DFT results

When AgCl3Mn (R3c) is calculated with r²SCAN+rVV10, the largest atomic moment is 4.39 μB, the magnetisation is 0.00 T and the lead of parallel spins over the best other order is -54 meV per magnetic atom. We ran DFT-r2SCAN on Cl10Cu3Mn2 (C2/m) and found that its volume is 21.7 Å³ per atom. When Pd4RbS2 (Cmmm) is calculated with r²SCAN+rVV10 (remark: the magnetic order is undecided), the largest atomic moment is 0.08 μB, the magnetisation is 0.04 T, the size of the spin polarisation at Fermi level is 10 % and the lead of parallel spins over the best other order is 1 meV per magnetic atom. We ran PBEsol+DMFT at 600 K with a fixed double counting, paramagnetic on Mo2Mn3Si (P63/mmc) (double counting: fixed, kelvin: 600) and found that its paramagnet's gap by DMFT is 0.0 eV, its mass enhancement by DMFT is 2.3, its electronic heat capacity coefficient γ by DMFT, per formula unit is 71.7 mJ/(mol K²), its paramagnet's largest lasting local moment along one axis by DMFT is 1.3 μB and its largest instantaneous local moment along one axis by DMFT is 2.31 μB.